Computed values

| Compound | Space group | Case | Method | Result |
|---|---|---|---|---|
| MgZnTe2 | P-4m2 | P on Te's site | r2SCAN+rVV10, against HSE06's band edges | acceptor CTL w.r.t. VBM 0.58 eV; trap depth of the deepest defect level, relative to the nearest band edge 0.58 eV |
| Nb4Ti3Ba8O24 | No. 156 | - | HSE | HSE06 conduction-band complexity factor 1; HSE06 electron effective mass along the lightest direction 0.92 m_e; smallest HSE06 direct gap between the first and second conduction bands near the band edge 0.11 eV; assured electron Fermi-surface complexity factor Nv*K* at the HSE06 level 1; assured conduction-band density of states effective mass at the HSE06 level 1.38 m_e; smallest HSE06 direct gap between the first and second conduction bands near the band edge (up to 5 eV) 0.11 eV |
| eulytite (Bi4Si3O12) | - | - | r2SCAN+rVV10 | electron density-of-states effective mass 10.91 m_e; m*_DOS,h 2.59 m_e; closest approach in energy of the next band to the lowest conduction band in the vicinity of the CBM 0.00 eV; m*e along the lightest axis 2.27 m_e; electron effective mass in the heaviest direction 2.27 m_e; magnitude of the exchange splitting of the conduction band edge 0.00 eV |
| In8AgLa2 | No. 123 | - | revTPSS | net magnetization 0.00 Bohr magnetons per atom |
| MgTi4N5 | I4/m | - | r2SCANh | enthalpy of formation -1.83 eV atom⁻¹ |
| Fe2Ge3O8 | No. 212 | - | HSE | enthalpy of formation -1.67 eV atom⁻¹ |
| Ga3AsTe2Se | No. 8 | vanadium-on-Ga substitution | the study of a defect (r2SCAN+rVV10, against HSE06's band edges) | energy of formation of the defect with the Fermi energy at the gap centre, in the growth limit that favours it 1.17 eV |
| Pd4Ca2As3 | No. 119 | (001) slab | r²SCAN | specific surface energy 0.86 J m-2 |